First-principles data

Crystal & Symmetry & Case & Functional & Remark & Result \\
\hline
Co1 O6 Sb2 & P$\bar{3}$1m, no. 162 & neutral vacant Sb site, supercell size: 27 atoms & WC & not the ground state; doubtful: the moment doesn't fit the electron count, so bands are partly filled on this k-mesh & total magnetic moment per cell 10.44 μ_B; highest spin magnetic moment among all atomic sites 2.285 μ_B \\
(11$\bar{2}$0) Al6 Cu1 Pt3 surface & P3m1, no. 156 & 6.3-Å-thick slab & GGA-PBEsol & - & E$_{vac}$ − E$_{F}$ 4.69 eV \\
MgPdGa & P-62m & (10-10) surface, 21.3 Å film & vdW-DF-cx & - & E$_{vac}$ − E$_{F}$ 4.02 eV \\
Ba3 Cu2 Si4 & C2/m, no. 12 & - & GGA-PBEsol & without LO-TO splitting & highest optical phonon frequency at Γ 369 cm^-1 \\
Al1 Cu3 Nb2 & P6$_{3}$/mmc, no. 194 & - & PET-OMat-S (machine-learned potential) & - & atomic volume 14.2 Å3/atom \\
HfTi2C & Cmmm & (100) surface, 6.9 Å film & PBEsol+DMFT & - & largest screened d-shell local moment in the paramagnetic phase 0.201 μ_B; maximum instantaneous local moment of a d shell 1.581 μ_B; QP mass enhancement 1.132 \\
C4 Hf5 N1 & I4/m, no. 87 & - & HSE03 & - & density of states within about 0.2 eV of the Fermi energy 0.123 states/eV per atom \\
(11$\bar{2}$0) H6 Ni1 Sr1 surface & R$\bar{3}$m, no. 166 & 7.0-Å-thick slab & HSEsol+SOC & - & calculated direct gap E$_{g}$,dir 2.821 eV \\